First-principles data

Formula, Symmetry, Case, experimental value, Functional, Result
wurtzite ZnO(10-10) surface, -, thickness t = 11.4 Å, "electron affinity = 4.6 eV (single crystal, (10-10) face, sputtered and annealed, extrapolated to time zero after annealing, ARUPS)", WC, electron affinity 4.90 eV
TiS, P63/mmc, "(10-10) surface, 5.5 Å film", -, DFT-PBEsol, work function 3.96 eV